formula, system, functional, remark, thermochemical threshold at 0 K [eV]
the gas-phase dissociative ionization e⁻ + MnCp(CO)(PH3) → Mn(CO)(PH3) + Cp⁺ + 2 e⁻, -, r2SCAN-D4//ωB97X-D3(BJ), not checked against measurements; a ground state's spin is unsure, 11.84
gas-phase ion-pair formation e⁻ + GeMe(NMe2) → GeMe⁻ + NMe2⁺ (rearranged) + e⁻, -, r2SCAN-D4//ωB97X-D3(BJ), not checked against measurements, 8.16
the gas-phase dissociative ionization e⁻ + Hf(NMe2)(OEt) → Hf(OEt)⁺ + NMe2 + 2 e⁻, -, CCSD(T)//ωB97X-D3(BJ), not checked against measurements; spin-contaminated, 10.03
the gas-phase ion-pair formation e⁻ + ScPhCl2 → ScPhCl⁺ + Cl⁻ + e⁻, -, PBE0-D3(BJ)//ωB97X-D3(BJ), not checked against measurements, 7.77
gas-phase dissociative ionization e⁻ + Ti(OMe)4(NHMe2) → Ti(OMe)3(NHMe2) + OCH3⁺ (rearranged) + 2 e⁻, -, B2GP-PLYP-D3(BJ)//ωB97X-D3(BJ), not checked against measurements, 11.20
gas-phase dissociative electron attachment e⁻ + SbH(iPr)2 → Sb(iPr)2⁻ + H, -, CCSD(T)//ωB97X-D3(BJ), not checked against measurements, 1.68
the gas-phase dissociative ionization e⁻ + Ru(CO)(PMe3) → Ru(CO) + PMe3⁺ + 2 e⁻, -, CCSD(T)//ωB97X-D3(BJ), not checked against measurements; some of this molecule's thresholds have a large triples correction; a ground state's spin is unsure, 9.91
gas-phase dissociative ionization e⁻ + 4-MeOC6H4NH2 → C6H6N (SMILES Nc1cc[c]cc1) + OCH3⁺ (rearranged) + 2 e⁻, parent molecule: 4-methoxyaniline, CCSD(T)//ωB97X-D3(BJ), -, 11.46
gas-phase ion-pair formation e⁻ + SnMe3Et → SnMe3⁻ + C2H5⁺ + e⁻, -, CCSD(T)//ωB97X-D3(BJ), not checked against measurements, 9.31
gas-phase dissociative ionization e⁻ + P(SMe)3 → P(SMe)2 + SMe⁺ (rearranged) + 2 e⁻, -, B2GP-PLYP-D3(BJ)//ωB97X-D3(BJ), not checked against measurements, 10.48
gas-phase dissociative electron attachment e⁻ + AsH2(hmds) → AsH(hmds)⁻ + H, hmds: bis(trimethylsilyl)amido, r2SCAN-D4//ωB97X-D3(BJ), not checked against measurements, 1.50
gas-phase DEA channel Sn(GeH3)Cl3 + e⁻ → SnCl3⁻ + GeH3, -, CCSD(T)//ωB97X-D3(BJ), not checked against measurements, -1.42
GeCl3⁺ + SiH3O + 2e⁻ channel in electron ionization of gas-phase GeCl3(OSiH3), -, CCSD(T)//ωB97X-D3(BJ), not checked against measurements, 12.97
the gas-phase dissociative ionization e⁻ + Si(OMe)3(acac) → Si(OMe)2(acac) + OCH3⁺ (rearranged) + 2 e⁻, acac: acetylacetonato, r2SCAN-D4//ωB97X-D3(BJ), not checked against measurements, 10.21
gas-phase dissociative ionization e⁻ + Si(NMe2)(OMe)2 → Si(OMe)2 + NMe2⁺ (rearranged) + 2 e⁻, -, r2SCAN-D4//ωB97X-D3(BJ), not checked against measurements, 7.99
gas-phase ion-pair formation e⁻ + Te(NH2)(NHtBu) → Te(NH2)⁻ + NHtBu⁺ (rearranged) + e⁻, -, PBE0-D3(BJ)//ωB97X-D3(BJ), not checked against measurements, 5.51
appearance of F⁺ from gaseous ReO2F3 under electron impact (co-products: ReO2F2 + 2 e⁻), -, CCSD(T)//ωB97X-D3(BJ), not checked against measurements; some of this molecule's thresholds have a large triples correction, 21.46
gas-phase dissociative electron attachment e⁻ + MgCp(OSiMe3) → Mg(OSiMe3) + Cp⁻, -, r2SCAN-D4//ωB97X-D3(BJ), not checked against measurements, 1.71
polar dissociation of an isolated TaF5(PH3) molecule to TaF5⁻ and PH3⁺ by electron impact, -, CCSD(T)//ωB97X-D3(BJ), not checked against measurements, 9.24
gas-phase dissociative electron attachment e⁻ + Y(NH2)(NEtMe)2 → Y(NH2)(NEtMe)⁻ + NEtMe, -, ωB97M-V//ωB97X-D3(BJ), not checked against measurements, 2.86
gas-phase dissociative ionization e⁻ + BMe3(OMe2) → BMe3⁺ + Me2O + 2 e⁻, -, r2SCAN-D4//ωB97X-D3(BJ), not checked against measurements, 9.62
the gas-phase ion-pair formation e⁻ + Zr(OMe)4(SMe2) → Zr(OMe)4⁻ + Me2S⁺ + e⁻, -, PBE0-D3(BJ)//ωB97X-D3(BJ), not checked against measurements, 9.32
gas-phase dissociative ionization e⁻ + CoCp(CO)(thf) → CoCp(CO)⁺ + THF + 2 e⁻, thf: tetrahydrofuran, ωB97M-V//ωB97X-D3(BJ), not checked against measurements; a ground state's spin is unsure, 7.69
gas-phase ion-pair formation e⁻ + LaCp2(SH) → LaCp2⁺ + SH⁻ + e⁻, -, ωB97M-V//ωB97X-D3(BJ), not checked against measurements, 6.40
gas-phase dissociative ionization e⁻ + HfI(NMe2)3 → HfI(NMe2)2 + NMe2⁺ (rearranged) + 2 e⁻, -, B2GP-PLYP-D3(BJ)//ωB97X-D3(BJ), not checked against measurements, 10.12
gas-phase dissociative electron attachment e⁻ + ZrCp(NH2)2 → Zr(NH2)2⁻ + Cp, -, CCSD(T)//ωB97X-D3(BJ), not checked against measurements, 4.07
gas-phase ion-pair formation e⁻ + Ge(OH)(iPr-amd) → Ge(OH)⁺ + iPr-amd⁻ + e⁻, "iPr-amd: N,N'-diisopropylacetamidinato", r2SCAN-D4//ωB97X-D3(BJ), not checked against measurements, 8.79
gas-phase dissociative electron attachment e⁻ + ScCl2(OtBu) → ScCl(OtBu)⁻ + Cl, -, B2GP-PLYP-D3(BJ)//ωB97X-D3(BJ), not checked against measurements, 4.30
WF5⁺ + NiPr2 + 2e⁻ channel in electron ionization of gas-phase WF5(NiPr2), -, B2GP-PLYP-D3(BJ)//ωB97X-D3(BJ), not checked against measurements, 12.33
gas-phase ion-pair formation e⁻ + NiCl2(tmeda) → NiCl(tmeda)⁺ + Cl⁻ + e⁻, tmeda: tetramethylethylenediamine, PBE0-D3(BJ)//ωB97X-D3(BJ), not checked against measurements, 6.11
the gas-phase dissociative ionization e⁻ + Zr(SiMe3)(OMe)3 → Zr(SiMe3)(OMe)2 + OCH3⁺ (rearranged) + 2 e⁻, -, r2SCAN-D4//ωB97X-D3(BJ), not checked against measurements, 12.43
gas-phase dissociative ionization e⁻ + Ti(SiH3)(NMe2)3 → Ti(SiH3)(NMe2)2⁺ (rearranged) + NMe2 + 2 e⁻, -, ωB97M-V//ωB97X-D3(BJ), not checked against measurements; a ground state's spin is unsure, 9.45